Simulation summary

Within SevenNet-l3i5 (machine-learned potential), MgAu5P [P4/mmm, tetragonal] is found to have a bulk modulus of 105 GPa.
Within SevenNet-l3i5 (machine-learned potential), Hf6HgBi2 [P-62m, hexagonal] (remark: doubtful: it relaxed to a cell whose proportions differ from the given one's by over 8%) is found to have a bulk modulus of 115 GPa.
Within MACE-MPA-0 (machine-learned potential), HfCdGa2 [P4/mmm, tetragonal] is found to have a bulk modulus of 95 GPa.
Within PET-OMat-S (machine-learned potential), rock salt NpP is found to have a bulk modulus of 64 GPa.
Mg2MnN3 [P-1, triclinic] was studied in PET-OMat-S (machine-learned potential), where its bulk modulus equals 80 GPa.
ZrNiPdSi2 [I-4m2, tetragonal] was studied in HSE06, where its bulk modulus equals 178 GPa.
LiIrGe2O6 [R3, rhombohedral] was studied in MACE-MPA-0 (machine-learned potential), where its bulk modulus equals 134 GPa.
Within r2SCAN, MnNi2Li [Fm-3m] is found to have a bulk modulus of 115 GPa.
Within MACE-MPA-0 (machine-learned potential), MgCd2Sc6Al3 [C2/m, monoclinic] is found to have a bulk modulus of 64 GPa.
BaTa4O6 [P4/mmm, tetragonal] was studied in PBEsol, where its bulk modulus equals 221 GPa.
Within MACE-MPA-0 (machine-learned potential), NbMnNi2 [I4/mmm, tetragonal] (at the lattice parameters of MoMnNi2) is found to have a bulk modulus of 208 GPa.
Cr2MoCo5 [Cmmm] was studied in SevenNet-0 (machine-learned potential), where its bulk modulus equals 193 GPa.
Hf6C [P-31m, trigonal] was studied in PET-OMAD-S (machine-learned potential), where its bulk modulus equals 107 GPa.
Within MACE-MPA-0+D3(BJ) (machine-learned potential), Ga7P5As2 [I-4m2] is found to have a bulk modulus of 83 GPa.
Co2CuAl4 [I4/mmm, tetragonal] was studied in r2SCAN, where its bulk modulus equals 122 GPa.
Within PET-MAD-S 1.6 (machine-learned potential), Pd6AuLi [P4/mmm] is found to have a bulk modulus of 140 GPa.
Within PBEsol, Li3Ge [Fm-3m, cubic] is found to have a bulk modulus of 35 GPa.
Sc5PBi4 [Immm, orthorhombic] was studied in PET-OMat-S (machine-learned potential), where its bulk modulus equals 63 GPa.
YSi3 [I4/mmm, tetragonal] was studied in r2SCAN, where its bulk modulus equals 92 GPa.
Within PBEsol, FeCo4Pt [F-43m, cubic] is found to have a bulk modulus of 229 GPa.
Within PET-OMat-S (machine-learned potential), Hf2ZrGe2 [P4/mbm] is found to have a bulk modulus of 126 GPa.
Within PET-OMAD-S (machine-learned potential), MgScPt4Ge2 [Amm2, orthorhombic] is found to have a bulk modulus of 154 GPa.
MoAg7 [I4/mmm] was studied in MACE-MPA-0 (machine-learned potential) (remark: not the ground state), where its bulk modulus equals 89 GPa.
Within SevenNet-l3i5 (machine-learned potential), Mg2CuAl [P63/mmc] is found to have a bulk modulus of 66 GPa.